First-principles data

B2NbO6Sr (space group R-3), neutral O monovacancy, 30-atom cell
functional: DFT (r2SCAN)
mean outward shift of the defect site's first shell of neighbours: -0.412 Å
largest shift of a host atom: 0.504 Å

AlBHgO6Sn (space group R3)
functional: SCAN+rVV10
formation energy: -1.96 eV/atom

PtS (space group P42/m), Ca substituting for Pt (site 1 of 3), 1 in 16
functional: DFT-PBEsol
computed gap between filled and empty levels: 0.061 eV

Al3CuNi2Y3(10-10) slab (space group P-62m), 12.1 Å film
functional: hybrid DFT (HSE06)
density of states within about 0.2 eV of the Fermi level: 0.589 states/eV per atom

AlAs3Ga5P3 (space group P3m1)
functional: AM05
computed widest gap near the Fermi level: 0.931 eV
computed gap between filled and empty levels: 0.931 eV

MgO4Ti2 (space group Cmcm)
functional: DFT-PBEsol
formation energy: -2.92 eV/atom

Ac2Cu2O5(110) slab (space group C2/m), 7.8 Å film
functional: DFT (r2SCAN)
surface energy: 0.94 J/m2

AlMo5Nb6(001) slab (space group Immm), 13.6 Å film
functional: DFT-PBEsol
density of states within about 0.2 eV of the Fermi level: 0.861 states/eV per atom

ClCoSe (space group C2/m)
functional: r²SCAN+rVV10
lattice constant a: 12.55 Å
lattice constant b: 3.341 Å
lattice constant c: 6.000 Å
density: 5.090 g/cm³
mean distance to the nearest neighbour: 2.324 Å
mean distance from Cl to its 3 nearest neighbours: 2.356 Å

Cu2Al2Se3Te (space group C2)
functional: PET-OMat-S (machine-learned potential)
shear modulus (Hill average): 26.12 GPa
Young's modulus (Hill average): 68.35 GPa
Poisson's ratio (Hill average): 0.308

Ag2LaSn (space group P63/mmc)
functional: HSE12
computed band gap: 0.00 eV

ClHLu, C on the H site in a sheet, 1 in 8
functional: HSE12
remark: doubtful: the run may have ended in a false, metastable or unconverged electronic or spin state
ionization energy: 4.12 eV

B4NbTi2 (space group Immm)
functional: r²SCAN+SOC
density of states within about 0.2 eV of the Fermi level: 0.285 states/eV per atom

Li5CuO4 (space group P-1), (100) surface, 13.2 Å film
functional: PBEsol+U+D3(BJ)
computed smallest direct gap: 1.206 eV

CCsO3(11-20) slab (space group R-3c), 5.9 Å film
functional: DFT (r2SCAN)
computed band gap: 0.00 eV

HfPd2Zr3 (space group P4mm)
functional: PET-MAD-S 1.6 (machine-learned potential)
remark: without LO-TO splitting
highest zone-center phonon frequency: 202 cm-1

AgAl3CoNi (space group I4/mmm)
functional: PBEsol+SOC
density of states within about 0.4 eV of the Fermi level: 0.508 states/eV per atom

Sr3AsClBr2 (space group P4/mmm), S substituting for Br, 1 in 8
functional: DFT-PBEsol
computed widest gap near the Fermi level: 1.586 eV
computed gap between filled and empty levels: 0.000 eV

In3Ti5 (space group Cmmm), neutral In monovacancy (next to 2 In and 10 Ti), 32-atom cell, In-rich
functional: DFT-PBEsol
formation energy: 2.81 eV

MgNa4Se6Si2 (space group C2), In on the Si site, 1 in 4
functional: hybrid DFT (HSE06)
remark: doubtful: it includes the strain energy of another functional's geometry
substitution energy: 1.34 eV

Cu3PSe4 (space group P-43m), As substituting for Se, 1 in 16
functional: DFT-PBEsol
density of states within about 0.4 eV of the Fermi level: 0.411 states/eV per atom

O9Pb3TiZr2 (space group Cm), Bi on the Pb site (7-fold site), 1 in 9
functional: r²SCAN+rVV10
substitution energy: 1.90 eV

In2La6O (space group Fm-3m), neutral La-on-In antisite defect, 36-atom cell, from the pure elements
functional: PET-OMat-S (machine-learned potential)
formation energy: 1.41 eV

Ag3Ca2In2 (space group C2/m)
functional: SCAN+rVV10
remark: doubtful: it includes the strain energy of another functional's geometry
formation energy: -0.36 eV/atom

Pd3Pt3Ge8 (space group P2/m)
functional: DFT-PBEsol
volume: 17.3 Å³/atom

CuPdSc2(110) slab (space group P4/mmm), 9.2 Å film
functional: r²SCAN+SOC
surface energy: 1.34 J/m2

Co4Ir2Ta3V (space group Amm2)
functional: DFT (r2SCAN)
volume: 13.4 Å³/atom

CdLaMg3Sr3 (space group I4mm)
functional: OFR2
density of states within about 0.4 eV of the Fermi level: 0.928 states/eV per atom

Li4RuH6 (space group R-3c), neutral Li vacancy (6-fold site), 44-atom cell
functional: DFT (r2SCAN)
mean outward shift of the defect site's first shell of neighbours: 0.117 Å

Br3Cd3Sb (space group Pm), Hg on the Cd site (site 1 of 3), 1 in 12
functional: HSEsol
computed widest gap near the Fermi level: 1.408 eV
computed gap between filled and empty levels: 1.408 eV

Al3Pt2Y (space group P-3m1)
functional: DFT (r2SCAN)
lattice constant a: 5.377 Å
lattice constant c: 4.178 Å

Hf2IrPd, (001) film, about 9 Å thick (on the ordered crystal's own axes), with Rh for the outermost Ir
functional: DFT (LDA)
density of states within about 0.2 eV of the Fermi level: 0.730 states/eV per atom